Simulation summary

Within DFT-r2SCAN, Cu4Au3Zn4 (Immm) is found to have a states at the Fermi level of 0.25 per eV per atom.
Within DFT-r2SCAN, YIrC2 (Amm2) is found to have an elastic constant (C44) of 123 GPa, an elastic constant (C55) of 51.2 GPa and an elastic constant (C66) of 78.0 GPa.